First-principles data

pristine GaAs(110), etch step *AsH2 + *AsH → *As + AsH3(g) (AsH3 forming from AsH2 and a neighbouring AsH; once the site has reacted with 3 HF), 1.35 nm² cell | r²SCAN+rVV10 (remark: its k-points omit Γ, so the gap may be too wide; the initial surface may have a lower form; the reference surface relaxed to a lower form) | highest occupied level of the slab (before the step, relative to vacuum): -5.36 eV | lowest unoccupied level of the slab (before the step, relative to vacuum): -3.59 eV
Ag(111) slab, initially bare, with S surface coverage of 3.5 atoms per square nanometre, 0.86 nm² cell | rev-vdW-DF2//r²SCAN+rVV10 (remark: r2SCAN+rVV10 missed its lab check on level shifts) | work function: 5.74 eV | change in work function from the unmodified surface: 1.01 eV